Computed values

formula & space group & system & method & remark & result \\
\hline
Ir & Fm-3m & coherent twin boundary on (111), under 3% tensile strain along the plane's normal, counting the work against that constant stress & PBEsol on r2SCAN geometries & not checked against measurements & fault energy per unit area 165 mJ/m² \\
H-transfer step from adsorbed CH3CH2OH to the Cu(111) surface, CH3CH2OH* → CH3CHOH* + H* & - & - & RPBE//rev-vdW-DF2 & - & transition-state energy referenced to the vapor-phase reactant 1.58 eV \\
the aqueous cleavage of the Si-O bond of Si(SiH3)3-OH (a cluster model of silicon) by HF with H3O⁺ & - & 3 further explicit waters, etchant at 1 mol/L, its parts already together, direct path with no adduct & ωB97M-V/SMD//B3LYP-D4 & this method missed its lab check & Gibbs energy of activation at 25 °C taken as the largest increase from the reactants or any preceding minimum 45.5 kJ/mol; log10 of the per-bond transition state theory rate in s⁻¹ at 25 °C with 1 M preformed etchant complex 4.8 \\
InGaZnO4 in the R3m structure with 11.1% Nb occupancy of the Zn positions (dopant density 1.4×10²¹ cm⁻³) & - & crystal with separate Ga and Zn layers, neutral dopants in a periodic supercell, undoped r2SCAN lattice parameters, without SOC & HSE06 on r2SCAN geometries & not checked against measurements & calculated undoped host band gap 2.995 eV \\
W at the Σ7 (321)[-111] symmetric tilt grain boundary in bcc Mo & - & substituting for Mo, 1.08 solute atoms per nm² & r2SCAN + Landauer transport & this method missed its lab check on pure metals' clean boundaries; the solute hardly binds there; the solute's site lies off the boundary plane; may not be converged & ΔγGB (specific resistance change from the clean GB) 0.013 fΩ m²; specific resistance 0.779 fΩ m²; mean electron reflection probability 48.1 %; specific Landauer conductance (per unit area) 0.6179 ×10¹⁵ S/m² \\
BuOH adsorbed on bare Cu2O(111) & - & 0.81 intact molecules per nm² & r2SCAN+rVV10 & - & adsorbate charge state from Bader charge analysis (net charge, electron gain negative) 0.04 e; adsorbate-induced shift of the vacuum level -0.66 eV \\
aqueous [La(H2PO4)(H2O)8]²⁺ & - & tricapped trigonal prismatic, singlet, ligand bound by 1 phosphoryl O, protonated at phosphoryl O ×2; ligand, in any protonation state: phosphate & B3LYP-D4/C-PCM with 12 explicit outer waters & - & average La–O(phosphoryl) bond length 2.541 Å; average La–OH₂ bond length 2.681 Å; number of solute–outer water hydrogen bonds with the solute as donor 11; number of H-bonds accepted by the solute from the outer waters 6 \\
hafnon (hafnium orthosilicate) & - & B substitutional on O (BO) & HSE06 & the host's gap may be too narrow & (1+/1-) transition level above the valence band 4.74 eV; (1+/1-) transition level below the conduction band 2.47 eV; (1-/2-) double acceptor level above the valence band 5.34 eV; (1-/2-) double acceptor level below the conduction band 1.88 eV; (2-/3-) triple acceptor level above the valence band 5.74 eV; (2-/3-) triple acceptor level below the conduction band 1.48 eV \\
Si–O bond-breaking reaction of water with Si(OH)3-OSiH3 (a cluster mimicking SiO2) promoted by H2PO4⁻(aq) & - & microsolvated by 3 extra waters, 1 mol/L etchant, associative route & ωB97M-V/C-PCM//B3LYP-D4 & this method missed its lab check; the change with temperature is unreliable & decadic logarithm of the Eyring–Polanyi rate per bond in s⁻¹ at 80 °C with etchant at 1 mol dm⁻³ 3.6; decadic logarithm of the Eyring–Polanyi rate per bond in s⁻¹ at 160 °C with etchant at 1 mol dm⁻³ 3.4 \\
one Cl atom replacing one O atom in amorphous In-Ga-Zn oxide (In:Ga:Zn atomic ratio 4:2:3) & - & averaged across sites, EF at the CBM, relative to half the Cl2 and half the O2 energies & HSE06 & a learned potential made the glass; not checked against measurements; some of its traps are shallow in r2SCAN, and may ionise in a larger cell & energy of formation for charge state -1 3.60 eV \\
W(110) (clean surface) & - & MoCl5 adsorbed on a full inhibitor layer of ethanol (bound by EtOH → C2H5O* + ½ H2; 6.7 per nm²), less one molecule per cell,, supercell area 1.48 nm², p_gas = 10 Pa & transition-state theory on rev-vdW-DF2//r2SCAN+rVV10 & not checked against measurements; each molecule is taken to wait as the bound ion; it binds more strongly between the inhibitors; the adsorbed precursor is ionized, so this holds only at about one per cell; the reference layer relaxed to a lower form; with estimated vibrations & log10 of the equilibrium fractional coverage of the molecular (non-dissociated) precursor state at 400 °C, ignoring its reactions -0.7 \\
adsorbed antimony cluster of 4 atoms on single-layer MoS2 & - & lowest-energy structure lying parallel to the surface & r2SCAN+rVV10 & - & shortest Sb-Sb bond length in the cluster 2.77 Å; shortest adsorbate–S(surface) distance 3.57 Å; Q_Bader of the cluster 0.18 e; Σm_Hirshfeld over the cluster atoms (spin only) 0.0 μ_B; adhesion energy relative to the free cluster frozen in its supported geometry (positive = bound) 0.71 eV \\
amorphous phase of In-Ga-Zn-O with 2:1:1 cation stoichiometry & - & 36 In atoms, pristine, quenched model 1 & r²SCAN & such values missed their lab check, which had only other elements; a learned potential made the glass & mean absolute ¹¹⁵In NQCC (C_Q) over all In nuclei 200 MHz; magnitude of the ¹¹⁵In quadrupole coupling constant C_Q averaged over the 24 atoms with 5 O nearest neighbors 206 MHz; magnitude of the ¹¹⁵In quadrupole coupling constant C_Q averaged over the 11 atoms with 6 O nearest neighbors 188 MHz \\
amorphous HfO2 with 6.7 OH/nm² & - & reaction SiH4 → SiH3* + H*, supercell area of 1.19 nm² & r2SCAN+rVV10 & one patch of a glass that a learned potential made; other bonds change too & d_Si-O (new bond, product state) 1.63 Å; d_H-Hf (new bond, product state) 1.94 Å \\
cubic indium(III) arsenide & No. 216 & antiphase boundary with (110) as its boundary plane, after lateral rigid-body translation from the ideal structure, 2% in-plane biaxial tensile strain, fault spacing 30 Å & TASK on r2SCAN geometries & not checked against measurements; a shift away from the gap comes only from the repetition & calculated narrowing of the energy gap Eg 0.295 eV; valence band edge shift with respect to the perfect crystal 0.297 eV; conduction-band-edge shift with respect to the defect-free crystal, ΔE_CBM 0.002 eV \\
hexagonal carborundum & No. 186 & Te_Si at a single Shockley stacking fault (1SSF) of type (3,1) on (0001), 4H, Zhdanov sequence towards the Si face, q = 0 & r2SCAN (VASP) & - & Bader charge on Te at the site closest to the fault plane 1.2 e; d_min(Te–C) at the site closest to the fault plane 2.082 Å; off-center displacement of Te at the site closest to the fault plane 0.34 Å; tellurium Bader net charge away from the fault (bulk-like site) 1.2 e; minimum Te–C distance far from the fault plane 2.113 Å; distance of the Te atom from its ideal site in the bulk-like region far from the fault 0.35 Å \\
Y3Al5O12 garnet & - & B substitutional on O (BO) & r2SCAN with HSE06 band edges & the host's gap may be too narrow & acceptor ionization energy (0/1-) 4.61 eV; (0/1-) acceptor level below the conduction band 1.65 eV; (1-/2-) double acceptor level above the valence band 5.57 eV; (1-/2-) double acceptor level below the conduction band 0.68 eV \\
gas-phase oxidative-addition intermediate (reactants Pt(CH3)2 + N2H4, product Pt(CH3)2(NH2)2) & - & singlet spin state, old bonds retained alongside the new & ωB97X-D3(BJ) & - & entropy change from the isolated reactants at 298 K and 1 bar -158.4 J/(mol K); Σq_Hirshfeld (atoms of reactant 1) -0.29 e \\
silanol-terminated SiO2 (α-cristobalite, (101) face) with 4.9 single ≡Si–OH sites per nm² & - & C atom (in C6H20HfLaN3O2; bonded to 3 H and N; one of 5 alike) of the adsorbed product of the step La-O-H* + Hf(NMe2)4 → La-O-Hf(NMe2)3* + HNMe2 (earlier: LaCp3 binds at O-H and loses Cp as CpH, then H2O replaces the grafted group's Cp with OH, releasing CpH (twice)), coverage 0.61 × 10¹⁴ cm⁻² & PBEsol ΔSCF on r2SCAN+rVV10 geometries & not checked against measurements; the product may have lower forms & C 1s binding energy shift relative to C bonded to 3 H and one N in gas-phase TDMAH 0.09 eV \\
transition state for the gas-phase ligand-exchange reaction NbBr5 + AlH3 → NbHBr4 + AlH2Br & - & step 2 of the 2-step singlet mechanism & ωB97X-D3(BJ) & - & d(Al–Br) for the bond formed by the reaction 2.36 Å; MBO(Al–Br) for the bond formed during the reaction 0.75 \\
a-InGaZnO4 & - & O atom (bonded to 1 In and 3 Ga; 2.63 Å from the defect) (the lower in coupling of 2 such) at interstitial H (charge +1; as a hydroxyl; nearest metals Ga at 2.3 Å, In at 2.6 Å, Ga at 2.6 Å, Zn at 2.7 Å and Ga at 2.9 Å) & r²SCAN & such values missed their lab check; a learned potential made the glass; the sign means little, as η is near 1 & C_Q(¹⁷O) -3.01 MHz; ηQ 0.96 \\
amorphous phase of In-Ga-Zn-O with 1:3:2 cation stoichiometry & - & Ga atom (bonded to 4 O at 1.80 to 1.86 Å), pristine, quenched model 2 & r²SCAN & such values missed their lab check; a learned potential made the glass & quadrupole interaction constant C_Q of the ⁷¹Ga nucleus -13.9 MHz; ηQ 0.58 \\
aqueous species Zn(C3H6NO2)(H2O)4⁺ & - & octahedral, singlet, ligand bound by 1 amine N and 1 carboxyl O; ligand, in any protonation state: β-alaninate & B3LYP-D4/C-PCM with 12 explicit outer waters & - & avg. d(Zn–N_amine) 2.095 Å; average Zn–O bond distance for coordinated carboxy groups 2.098 Å; average Zn–OH₂ bond length 2.192 Å; number of solute–outer water hydrogen bonds with the solute as donor 10; number of H-bonds accepted by the solute from the outer waters 5 \\
lone Cl ad-atom on Al(111) & - & - & transition-state theory on r2SCAN+rVV10 & this method missed its lab check on barriers; only a scale, as the barrier is under 3 kT & hopping rate per path in the easiest direction at 400 °C 9.1e+10 s⁻¹ \\
excess Ni atom in non-crystalline CaMgSi2O6 & - & most stable site in each amorphous cell, cell-averaged & PBEsol on r2SCAN geometries & not checked against measurements; a learned potential made the glass & (2+/1+) double donor level above the valence band 1.46 eV; (1+/0) donor level above the valence band 2.38 eV; acceptor ionization energy (0/1-) 3.61 eV \\
cubic gallium(III) antimonide & - & Mo substitutional on Ga (MoGa) & HSE06 & an unsure finite-size correction; spin-orbit coupling matters here, and is left out; less sure for a partly filled d or f shell & (1+/0) donor level above the valence band 0.25 eV; donor ionization energy (1+/0) 0.63 eV; acceptor ionization energy (0/1-) 0.70 eV; (0/1-) acceptor level below the conduction band 0.18 eV \\
Co & P63/mmc & under a constant hydrostatic tension of 2 GPa, in tension along [2-1-10], other stresses relaxed, stress and strain counted from the hydrostatic state & GGA-PBEsol & - & effective elastic modulus of the slowest sound wave at tensile strain ε = 7.5% 19.4 GPa \\
amorphous In-Ga mixed oxide with a molar In-to-Ga ratio of 2:1 & - & O atom (bonded to 1 In and 3 Ga at 1.83 to 2.42 Å), pristine, quenched model 1 & LAK on r2SCAN geometries & such values missed their lab check; a learned potential made the glass & C_Q(¹⁷O) -3.15 MHz \\
amorphous Si3N4 with 4.3 NH2 and 4.3 NH per 100 Å² of surface & - & reaction N-H* + Mo(NMe2)4 → N-Mo(NMe2)3* + HNMe2 (Mo(NMe2)4 = tetrakis(dimethylamido)molybdenum) at a full inhibitor layer of acetic acid (bound by AcOH + NH2* → C2H3O2* + NH3; 4.3 per nm²), less one molecule per cell,, supercell area of 1.16 nm² & r2SCAN+rVV10 & not checked against measurements; its edge-sharing tetrahedra may be unusually reactive; its electronic state is in doubt; one patch of a glass that a learned potential made; the slab has a lower form & energy of the adsorbed products relative to the separated reactants -0.40 eV \\
orthorhombic Hf3P2 & No. 62 & r2SCAN-optimized geometry with lattice parameters b < c < a & r2SCAN with spin–orbit coupling + Boltzmann transport with a constant mean free path & the same calculation in r2SCAN missed its lab check & low-field ordinary Hall constant at 295 K for a field applied along the a direction (positive if hole-like) -8.59 ×10⁻¹⁰ m³/C; normal Hall coefficient at 295 K (low field along b, negative for n-type conduction) -26.5 ×10⁻¹⁰ m³/C; ordinary Hall coefficient R0 in the low-field limit (T = 295 K, H ∥ c, negative for electrons) -6.37 ×10⁻¹⁰ m³/C; ordinary Hall effect (OHE) coefficient averaged over orientations at 295 K (weak field, negative for electrons) -13.8 ×10⁻¹⁰ m³/C \\
amorphous Ga-Zn mixed oxide with a molar Ga-to-Zn ratio of 5:1 & - & Ga atom (bonded to 4 O; to 5 O without the defect; 2.20 Å from the defect) at an O vacancy (charge +2; the missing O was bonded to 4 Ga; nearest metals Ga at 1.9 Å, Ga at 2.1 Å, Ga at 2.2 Å, Ga at 2.4 Å and Ga at 3.6 Å) & HSE06 on r2SCAN geometries & such values missed their lab check; a learned potential made the glass & quadrupole interaction constant C_Q of the ⁷¹Ga nucleus 24.3 MHz \\
amorphous Ga2O3 & - & Ga atom (bonded to 4 O; 3.78 Å from the defect) at interstitial H (charge -1; as a hydroxyl; nearest metals Ga at 2.4 Å, Ga at 2.7 Å, Ga at 2.8 Å, Ga at 2.9 Å and Ga at 3.1 Å) & r²SCAN & not checked against measurements; a learned potential made the glass; metals trap two of the electrons, and in HSE06 such forms are almost never as stable as charge +1; without the cell's charged background, about 0.2 eV higher per unit of positive charge; with the core hole its sign may differ & initial-state Ga 1s core-level binding energy shift relative to the Ga average in the defect-free film 0.14 eV; initial-state ΔBE(Ga 1s) vs. the same atom without the defect 0.01 eV \\